Relaxed structures from a DFT study of Fe on Si's site at the Si core of the Lomer edge dislocation in SiC (F-43m)

They can include metastable forms and reference structures, such as a clean host or a free molecule. Learned potentials proposed many of the starting structures, and made any amorphous part.

The defect in the dipole's cell (C280FeSi279, net moment 4 μB), relaxed in r2SCAN:
560
Lattice="15.3561 -15.482 -1.5404 15.3562 15.482 1.5401 0 0 12.3218" pbc="T T T"
Si 15.314 -13.822 0
C 13.916 -12.654 0
C 16.968 -12.727 0
Si 15.746 -9.398 0
Si 18.825 -9.44 0.002
Si 12.737 -9.321 0
Si 9.729 -9.209 0
C 14.276 -8.266 0
C 17.311 -8.303 0
C 20.421 -8.335 -0.007
C 8.188 -8.197 0
C 11.27 -8.209 0
Si 6.649 -5.165 0
Si 9.726 -5.165 0
Si 12.735 -5.074 0
Si 15.732 -4.99 0
Si 18.819 -4.945 -0.001
Si 21.966 -4.876 0
Si 25.122 -4.877 0
C 8.188 -4.181 -0.001
C 5.178 -4.062 0
C 11.197 -4.062 0
C 14.164 -3.909 0
C 17.213 -3.859 0
C 20.338 -3.789 -0.001
C 26.75 -3.789 0
C 23.544 -3.69 0
Si 7.037 -1.045 -0.001
Si 9.338 -1.044 -0.001
Si 4.171 -0.685 -0.001
Si 12.204 -0.685 -0.001
Si 1.124 -0.584 0
Si 15.251 -0.584 0
Si 18.355 -0.516 0
Si 28.733 -0.516 0
Si 21.55 -0.364 0
Si 25.538 -0.364 0
C 15.067 -14.907 1.54
Si 14.071 -11.565 1.54
Si 17.118 -11.631 1.54
C 18.742 -10.562 1.54
C 15.659 -10.491 1.54
C 12.676 -10.376 1.54
Si 8.188 -7.185 1.54
Si 11.273 -7.189 1.54
Si 14.287 -7.197 1.54
Si 17.324 -7.192 1.54
Si 20.43 -7.195 1.54
Si 23.544 -7.201 1.54
C 6.641 -6.179 1.54
C 9.734 -6.179 1.54
C 12.777 -6.12 1.54
C 15.786 -6.082 1.54
C 18.863 -6.07 1.54
C 21.987 -6.03 1.54
Si 8.188 -3.18 1.539
Si 5.25 -3.021 1.54
Si 11.125 -3.02 1.54
Si 14.042 -2.825 1.54
Si 17.096 -2.759 1.54
Si 20.255 -2.665 1.54
Si 26.833 -2.665 1.54
Si 23.544 -2.535 1.54
C 6.772 -2.054 1.539
C 9.603 -2.054 1.539
C 3.927 -1.764 1.54
C 12.448 -1.764 1.54
C 15.464 -1.672 1.54
C 18.558 -1.612 1.54
C 28.529 -1.612 1.54
C 21.771 -1.48 1.54
C 25.317 -1.48 1.54
Si 6.222 1.411 1.542
Si 10.154 1.411 1.542
Si 3.047 1.595 1.541
Si 13.328 1.595 1.541
Si 16.418 1.66 1.54
Si 19.439 1.757 1.54
Si 27.649 1.757 1.54
Si 22.255 2.084 1.54
Si 24.833 2.084 1.54
C 8.187 2.283 1.519
C 4.784 2.652 1.543
C 11.591 2.652 1.543
C 14.763 2.755 1.541
C 17.816 2.828 1.54
C 20.701 3.047 1.54
C 26.387 3.047 1.54
C 23.544 3.321 1.54
Si 12.906 6.042 1.542
Si 15.985 6.084 1.541
Si 18.994 6.161 1.54
Si 22.003 6.273 1.54
C 8.188 7.117 1.543
C 11.31 7.146 1.534
C 14.421 7.179 1.54
C 17.456 7.216 1.54
C 20.461 7.273 1.54
Si 18.996 10.408 1.54
Si 12.913 10.536 1.54
Si 16 10.492 1.54
C 14.518 11.623 1.54
C 17.567 11.573 1.54
Si 6.609 5.962 1.551
Si 9.766 5.962 1.551
Si 15.314 -13.822 3.08
C 13.916 -12.654 3.08
C 16.968 -12.727 3.08
Si 15.746 -9.398 3.08
Si 18.825 -9.44 3.078
Si 12.737 -9.321 3.08
Si 9.729 -9.209 3.081
C 14.276 -8.265 3.081
C 17.311 -8.303 3.081
C 20.421 -8.336 3.087
C 8.188 -8.197 3.081
C 11.27 -8.209 3.081
Si 6.649 -5.165 3.081
Si 9.726 -5.165 3.081
Si 12.735 -5.074 3.081
Si 15.732 -4.99 3.081
Si 18.819 -4.945 3.081
Si 21.966 -4.876 3.08
Si 25.122 -4.877 3.08
C 8.188 -4.18 3.081
C 5.178 -4.062 3.081
C 11.197 -4.061 3.081
C 14.165 -3.909 3.081
C 17.213 -3.859 3.081
C 20.338 -3.789 3.081
C 26.75 -3.789 3.081
C 23.544 -3.69 3.081
Si 7.038 -1.048 3.081
Si 9.337 -1.048 3.081
Si 4.171 -0.686 3.08
Si 12.204 -0.686 3.081
Si 1.124 -0.585 3.081
Si 15.251 -0.585 3.081
Si 18.355 -0.516 3.081
Si 28.733 -0.516 3.08
Si 21.55 -0.364 3.08
Si 25.538 -0.364 3.08
C 5.887 0.36 3.08
C 10.488 0.36 3.081
C 2.798 0.511 3.08
C 13.578 0.511 3.081
C 16.665 0.575 3.081
C 19.761 0.672 3.08
C 27.327 0.672 3.08
C 22.725 1.068 3.08
C 24.362 1.067 3.08
Fe 8.188 3.572 3.08
Si 4.902 3.774 3.08
Si 11.473 3.774 3.081
Si 14.614 3.851 3.081
Si 17.66 3.917 3.08
Si 20.61 4.098 3.08
Si 26.478 4.098 3.08
Si 23.544 4.286 3.08
C 6.51 4.845 3.08
C 9.866 4.845 3.081
C 12.989 4.92 3.081
C 16.073 4.991 3.081
C 19.056 5.106 3.081
C 22.014 5.268 3.08
C 25.074 5.268 3.08
Si 11.302 8.286 3.081
Si 14.408 8.29 3.081
Si 17.445 8.285 3.081
Si 20.459 8.293 3.08
C 12.869 9.412 3.081
C 15.945 9.399 3.08
C 18.954 9.362 3.08
C 9.745 9.452 3.08
Si 14.636 12.723 3.08
Si 17.689 12.657 3.08
C 16.267 13.81 3.08
C 15.067 -14.907 4.621
Si 14.074 -11.565 4.62
Si 17.124 -11.633 4.62
C 18.762 -10.561 4.619
C 15.665 -10.491 4.62
C 12.678 -10.376 4.621
Si 8.188 -7.185 4.621
Si 11.273 -7.189 4.621
Si 14.287 -7.197 4.621
Si 17.325 -7.192 4.621
Si 20.431 -7.196 4.622
Si 23.544 -7.204 4.617
C 6.641 -6.179 4.621
C 9.735 -6.179 4.621
C 12.778 -6.12 4.621
C 15.787 -6.083 4.621
C 18.864 -6.07 4.623
C 21.988 -6.032 4.621
Si 8.188 -3.18 4.622
Si 5.25 -3.021 4.622
Si 11.125 -3.02 4.622
Si 14.042 -2.825 4.621
Si 17.096 -2.758 4.621
Si 20.256 -2.665 4.621
Si 26.832 -2.665 4.621
Si 23.544 -2.535 4.621
C 6.772 -2.054 4.622
C 9.603 -2.054 4.622
C 3.928 -1.764 4.622
C 12.448 -1.764 4.622
C 15.464 -1.672 4.621
C 18.559 -1.611 4.621
C 28.529 -1.612 4.621
C 21.771 -1.479 4.621
C 25.317 -1.48 4.621
Si 6.221 1.411 4.619
Si 10.154 1.411 4.619
Si 3.047 1.595 4.62
Si 13.328 1.595 4.62
Si 16.418 1.66 4.621
Si 19.439 1.757 4.621
Si 27.649 1.757 4.621
Si 22.255 2.084 4.621
Si 24.833 2.084 4.621
C 8.188 2.283 4.643
C 4.784 2.652 4.618
C 11.592 2.652 4.618
C 14.763 2.755 4.62
C 17.816 2.828 4.621
C 20.701 3.047 4.621
C 26.387 3.047 4.621
C 23.544 3.321 4.621
Si 6.609 5.962 4.61
Si 9.767 5.962 4.61
Si 12.907 6.042 4.619
Si 15.985 6.084 4.62
Si 18.994 6.161 4.621
Si 22.003 6.273 4.621
C 8.188 7.117 4.618
C 11.31 7.146 4.627
C 14.421 7.179 4.621
C 17.456 7.216 4.621
C 20.461 7.273 4.621
Si 18.996 10.408 4.621
Si 12.913 10.536 4.622
Si 16 10.492 4.621
C 14.518 11.623 4.621
C 17.567 11.573 4.621
Si 8.188 3.605 6.138
Si 15.314 -13.821 6.161
C 13.917 -12.653 6.161
C 16.969 -12.726 6.161
Si 15.749 -9.398 6.161
Si 18.829 -9.443 6.16
Si 12.738 -9.321 6.161
Si 9.729 -9.209 6.161
C 20.432 -8.352 6.16
C 14.278 -8.266 6.161
C 17.315 -8.305 6.161
C 8.188 -8.197 6.161
C 11.271 -8.209 6.161
Si 6.649 -5.165 6.162
Si 9.726 -5.165 6.162
Si 12.736 -5.074 6.161
Si 15.732 -4.99 6.161
Si 18.819 -4.946 6.162
Si 21.966 -4.877 6.161
Si 25.122 -4.877 6.161
C 8.188 -4.181 6.162
C 5.178 -4.062 6.162
C 11.197 -4.062 6.162
C 14.165 -3.909 6.162
C 17.214 -3.859 6.162
C 20.339 -3.789 6.161
C 26.749 -3.789 6.161
C 23.544 -3.69 6.161
Si 7.037 -1.045 6.162
Si 9.338 -1.044 6.162
Si 4.171 -0.685 6.163
Si 12.204 -0.685 6.163
Si 1.124 -0.584 6.161
Si 15.251 -0.584 6.161
Si 18.355 -0.516 6.161
Si 28.733 -0.516 6.161
Si 21.55 -0.364 6.161
Si 25.538 -0.364 6.161
C 5.885 0.363 6.164
C 10.49 0.363 6.165
C 2.797 0.512 6.161
C 13.578 0.512 6.161
C 16.665 0.575 6.161
C 19.761 0.672 6.161
C 27.327 0.672 6.161
C 22.725 1.068 6.161
C 24.362 1.068 6.161
Si 4.908 3.759 6.156
Si 11.468 3.759 6.157
Si 14.607 3.849 6.16
Si 17.657 3.916 6.161
Si 20.609 4.098 6.161
Si 26.479 4.098 6.161
Si 23.544 4.286 6.161
C 6.596 4.788 6.152
C 9.78 4.788 6.152
C 12.969 4.921 6.159
C 16.066 4.991 6.161
C 19.054 5.106 6.161
C 22.013 5.268 6.161
C 25.074 5.268 6.161
Si 11.301 8.286 6.163
Si 14.407 8.29 6.161
Si 17.444 8.284 6.161
Si 20.459 8.293 6.161
C 12.868 9.412 6.164
C 15.944 9.399 6.161
C 18.954 9.362 6.161
C 9.744 9.45 6.162
Si 14.636 12.723 6.161
Si 17.689 12.657 6.161
C 16.267 13.81 6.161
C 15.068 -14.907 7.701
Si 14.075 -11.565 7.701
Si 17.124 -11.633 7.701
C 18.762 -10.562 7.701
C 15.666 -10.491 7.701
C 12.678 -10.376 7.701
Si 8.188 -7.186 7.701
Si 11.273 -7.189 7.701
Si 14.288 -7.198 7.701
Si 17.326 -7.194 7.701
Si 20.436 -7.203 7.701
Si 23.544 -7.205 7.701
C 6.64 -6.179 7.701
C 9.735 -6.179 7.701
C 12.779 -6.121 7.701
C 15.789 -6.084 7.701
C 18.867 -6.074 7.701
C 21.989 -6.034 7.701
Si 8.188 -3.179 7.702
Si 5.25 -3.02 7.702
Si 11.125 -3.02 7.702
Si 14.042 -2.825 7.702
Si 17.095 -2.758 7.701
Si 20.256 -2.665 7.701
Si 26.832 -2.665 7.701
Si 23.544 -2.535 7.701
C 6.771 -2.053 7.702
C 9.604 -2.053 7.702
C 3.928 -1.764 7.702
C 12.448 -1.763 7.703
C 15.464 -1.671 7.701
C 18.559 -1.611 7.701
C 28.529 -1.611 7.701
C 21.771 -1.479 7.701
C 25.317 -1.479 7.701
Si 6.226 1.428 7.697
Si 10.15 1.428 7.698
Si 3.046 1.595 7.7
Si 13.329 1.595 7.7
Si 16.418 1.661 7.701
Si 19.439 1.757 7.701
Si 27.649 1.757 7.701
Si 22.255 2.085 7.701
Si 24.833 2.085 7.701
C 8.187 2.4 7.687
C 4.78 2.655 7.7
C 11.595 2.654 7.7
C 14.762 2.756 7.701
C 17.815 2.829 7.701
C 20.701 3.047 7.701
C 26.387 3.047 7.701
C 23.544 3.321 7.701
Si 6.623 5.949 7.698
Si 9.753 5.95 7.698
Si 12.902 6.039 7.7
Si 15.983 6.084 7.701
Si 18.993 6.161 7.701
Si 22.002 6.273 7.701
C 8.188 7.113 7.7
C 11.299 7.13 7.701
C 14.417 7.176 7.701
C 17.454 7.216 7.701
C 20.46 7.272 7.701
Si 18.996 10.407 7.702
Si 12.912 10.536 7.702
Si 15.999 10.492 7.702
C 14.518 11.623 7.702
C 17.566 11.573 7.702
Si 15.314 -13.821 9.242
C 13.917 -12.653 9.241
C 16.969 -12.726 9.242
Si 15.749 -9.398 9.242
Si 18.829 -9.443 9.242
Si 12.738 -9.321 9.241
Si 9.729 -9.209 9.241
C 20.432 -8.352 9.242
C 14.278 -8.266 9.241
C 17.315 -8.305 9.242
C 8.188 -8.197 9.241
C 11.271 -8.21 9.241
Si 6.649 -5.165 9.241
Si 9.726 -5.165 9.241
Si 12.736 -5.075 9.241
Si 15.732 -4.99 9.241
Si 18.819 -4.946 9.24
Si 21.966 -4.877 9.241
Si 25.122 -4.877 9.241
C 8.188 -4.181 9.241
C 5.178 -4.062 9.241
C 11.197 -4.062 9.241
C 14.165 -3.909 9.241
C 17.214 -3.859 9.24
C 20.339 -3.789 9.241
C 26.749 -3.789 9.241
C 23.544 -3.69 9.241
Si 7.038 -1.044 9.241
Si 9.337 -1.043 9.242
Si 4.175 -0.682 9.241
Si 12.2 -0.682 9.242
Si 1.125 -0.584 9.241
Si 15.25 -0.584 9.241
Si 18.355 -0.516 9.241
Si 28.733 -0.516 9.241
Si 21.55 -0.364 9.241
Si 25.538 -0.364 9.241
C 5.897 0.374 9.241
C 10.478 0.374 9.242
C 2.799 0.513 9.242
C 13.576 0.513 9.242
C 16.664 0.575 9.241
C 19.761 0.672 9.241
C 27.327 0.672 9.241
C 22.725 1.068 9.241
C 24.362 1.068 9.241
Si 8.188 3.591 9.241
Si 4.907 3.759 9.241
Si 11.468 3.759 9.242
Si 14.607 3.849 9.242
Si 17.657 3.916 9.241
Si 20.609 4.098 9.241
Si 26.479 4.099 9.241
Si 23.544 4.286 9.241
C 6.598 4.784 9.241
C 9.778 4.784 9.242
C 12.97 4.92 9.241
C 16.066 4.991 9.241
C 19.053 5.106 9.241
C 22.013 5.268 9.241
C 25.075 5.268 9.241
Si 11.296 8.279 9.241
Si 14.405 8.288 9.242
Si 17.443 8.284 9.241
Si 20.458 8.293 9.242
C 9.743 9.448 9.241
C 12.864 9.407 9.241
C 15.943 9.398 9.241
C 18.953 9.361 9.241
Si 14.636 12.724 9.242
Si 17.689 12.657 9.242
C 16.267 13.811 9.241
C 15.067 -14.907 10.781
Si 14.074 -11.566 10.782
Si 17.124 -11.633 10.783
C 18.762 -10.561 10.783
C 15.665 -10.491 10.782
C 12.678 -10.376 10.782
Si 8.188 -7.186 10.782
Si 11.273 -7.189 10.782
Si 14.287 -7.198 10.782
Si 17.325 -7.192 10.781
Si 20.431 -7.196 10.78
Si 23.544 -7.204 10.784
C 6.641 -6.179 10.782
C 9.735 -6.179 10.782
C 12.778 -6.12 10.782
C 15.787 -6.083 10.781
C 18.864 -6.07 10.779
C 21.988 -6.032 10.781
Si 8.188 -3.179 10.781
Si 5.25 -3.02 10.781
Si 11.125 -3.02 10.781
Si 14.042 -2.825 10.781
Si 17.096 -2.758 10.781
Si 20.256 -2.665 10.781
Si 26.832 -2.665 10.781
Si 23.544 -2.535 10.781
C 6.771 -2.053 10.781
C 9.604 -2.053 10.781
C 3.928 -1.764 10.78
C 12.448 -1.763 10.78
C 15.464 -1.671 10.781
C 18.558 -1.612 10.781
C 28.529 -1.612 10.781
C 21.771 -1.479 10.781
C 25.317 -1.48 10.781
Si 6.226 1.428 10.785
Si 10.15 1.428 10.786
Si 3.046 1.595 10.783
Si 13.329 1.595 10.783
Si 16.418 1.661 10.782
Si 19.439 1.757 10.782
Si 27.649 1.757 10.781
Si 22.255 2.085 10.782
Si 24.833 2.085 10.782
C 8.187 2.4 10.796
C 4.78 2.655 10.783
C 11.595 2.655 10.783
C 14.762 2.756 10.782
C 17.815 2.829 10.782
C 20.701 3.047 10.782
C 26.387 3.047 10.781
C 23.544 3.321 10.782
Si 6.623 5.95 10.784
Si 9.752 5.95 10.785
Si 12.902 6.039 10.783
Si 15.983 6.083 10.782
Si 18.993 6.161 10.782
Si 22.002 6.273 10.782
C 8.188 7.113 10.783
C 11.299 7.13 10.782
C 14.416 7.176 10.782
C 17.454 7.216 10.782
C 20.46 7.272 10.782
Si 18.996 10.407 10.782
Si 12.912 10.536 10.781
Si 15.999 10.491 10.781
C 14.518 11.623 10.781
C 17.566 11.573 10.781
C 5.885 0.363 12.319
C 10.49 0.363 12.319
C 2.797 0.512 12.322
C 13.578 0.512 12.322
C 16.665 0.575 12.322
C 19.761 0.672 12.322
C 27.327 0.672 12.322
C 22.725 1.068 12.322
C 24.362 1.067 12.322
Si 8.187 3.606 12.344
Si 4.908 3.759 12.326
Si 11.467 3.759 12.327
Si 14.607 3.849 12.323
Si 17.657 3.916 12.322
Si 20.609 4.098 12.322
Si 26.479 4.098 12.322
Si 23.544 4.286 12.322
C 6.595 4.788 12.331
C 9.78 4.788 12.331
C 12.969 4.921 12.324
C 16.066 4.991 12.322
C 19.054 5.106 12.322
C 22.013 5.268 12.322
C 25.074 5.268 12.322
Si 11.301 8.286 12.32
Si 14.407 8.29 12.322
Si 17.444 8.284 12.322
Si 20.459 8.293 12.322
C 12.868 9.412 12.319
C 15.944 9.399 12.321
C 18.953 9.361 12.322
C 9.744 9.45 12.321
Si 14.636 12.723 12.321
Si 17.689 12.657 12.321
C 16.267 13.811 12.322
